[PBEsol] spinel Sn3N4 (space group Fd-3m): V/N = 13.2 Å^3/atom